DFT results

| formula | case | method | remark | result |
|---|---|---|---|---|
| InGaZnO4 (amorphous, low density, 5.24 g/cm³) | O atom (bonded to 2 In, 1 Ga and 1 Zn; 2.31 Å from the defect) at an O vacancy (charge +2; the missing O was bonded to 2 In, 1 Ga and 1 Zn; nearest metals Zn at 1.9 Å, Ga at 2.0 Å, In at 2.3 Å, In at 3.1 Å and In at 3.6 Å) | r2SCAN | such values missed their lab check; a learned potential made the glass; includes a lasting rearrangement of the glass | ¹⁷O C_Q -1.40 MHz; η_Q 0.80 |
| a-InGaZnO (In:Ga:Zn = 5:1:3) | O atom (bonded to 2 In and 1 Ga; 1.72 Å from the defect) at interstitial H (charge -1; as a hydroxyl; nearest metals Zn at 2.4 Å, In at 2.5 Å, In at 2.6 Å, In at 2.9 Å and In at 3.1 Å) | LAK on r2SCAN geometries | such values missed their lab check; a learned potential made the glass; it may ionize in a larger cell; metals trap two of the electrons, and in HSE06 such forms are almost never as stable as charge +1; includes a lasting rearrangement of the glass | ¹⁷O C_Q 3.50 MHz |
| a-InGaZnO (In:Ga:Zn = 1:1:2) | O atom (bonded to 1 In and 2 Zn; 3.54 Å from the defect) at interstitial H (charge +1; as a hydroxyl; nearest metals Zn at 2.5 Å, Zn at 2.6 Å, In at 2.8 Å, Zn at 2.8 Å and Zn at 2.9 Å) | r2SCAN | such values missed their lab check; a learned potential made the glass | ¹⁷O C_Q 5.03 MHz; η_Q 0.39 |
| a-InGaZnO (In:Ga:Zn = 2:1:1) | O atom (bonded to 1 In and 2 Ga; 2.89 Å from the defect) at an O vacancy (charge +2; the missing O was bonded to 3 In and 1 Zn; nearest metals In at 2.2 Å, In at 2.2 Å, In at 2.4 Å, Zn at 2.9 Å and In at 3.6 Å) | r2SCAN | such values missed their lab check; a learned potential made the glass; includes a lasting rearrangement of the glass | ¹⁷O C_Q 4.78 MHz; η_Q 0.15 |
| a-InGaZnO (In:Ga:Zn = 4:2:3) | O atom (bonded to 3 In and 1 Zn; 3.07 Å from the defect) at an O vacancy (charge 0; the missing O was bonded to 4 In; nearest metals In at 2.2 Å, In at 2.2 Å, In at 2.4 Å, In at 2.4 Å and In at 3.1 Å) | r2SCAN | such values missed their lab check; a learned potential made the glass | ¹⁷O C_Q 2.30 MHz; η_Q 0.73 |
| glassy Ga2O3 | O atom (bonded to 3 Ga at 1.84 to 2.03 Å) (the lower in coupling of 2 such), non-defective cell, melt-quench realization 1 | r2SCAN with semicore states | such values missed their lab check; a learned potential made the glass | ¹⁷O C_Q 4.05 MHz |